First-principles data

compound	case	method	remark	⁶⁷Zn quadrupolar coupling constant C_Q [MHz]	EFG asymmetry parameter η
amorphous InGaZnO4 generated with a cooling rate of 3 K/ps	Zn atom (bonded to 4 O; 3.85 Å from the defect) at interstitial H (charge +1; as a hydroxyl; nearest metals Zn at 2.4 Å, Zn at 2.5 Å, In at 2.7 Å, Ga at 2.7 Å and Zn at 2.8 Å)	DFT (r2SCAN)	such values missed their lab check; a learned potential made the glass; includes a lasting rearrangement of the glass	14.1	0.56